First-principles data

1. La3AuN3 [P4/mmm], +1.5% uniaxial strain along [100]: PET-OMAD-S (machine-learned potential) volume 18.4 Å³ per atom
2. Ta$_{3}$W [Immm, orthorhombic]: PET-OMat-S (machine-learned potential) volume 17.7 Å³ per atom